First-principles data

ZnPd₃ [P4/mmm, tetragonal] | r2SCAN | bulk modulus 171 GPa
GaPd₄Mn₂Sb [P4/mmm, tetragonal] | r2SCAN | bulk modulus 135 GPa
La₄Te₃S [R3̄m, rhombohedral] | LDA | bulk modulus 71 GPa
TiNaKO₃ [C2/c, monoclinic] | r2SCAN+rVV10 | bulk modulus 71 GPa
Ba2CrTaO6 [P63/mmc] | r2SCAN+U | bulk modulus 153 GPa
Ga₂HgSe₃ [P2₁/m, monoclinic] | r2SCAN | bulk modulus 10 GPa
ScCu₃Se₃ [R3̄, rhombohedral] | r2SCAN | bulk modulus 71 GPa
Ru₃Co [P6₃/mmc, hexagonal] | LDA | bulk modulus 354 GPa
YPt4 [Imma] | PBEsol | bulk modulus 201 GPa
InCo₂Y₆ [Immm, orthorhombic] | r2SCAN | bulk modulus 54 GPa
tetragonal tungsten bronze Nb₅Ba₃O₁₅ | r2SCAN | bulk modulus 171 GPa
TiGeSi [Cmcm, orthorhombic] | r2SCAN | bulk modulus 124 GPa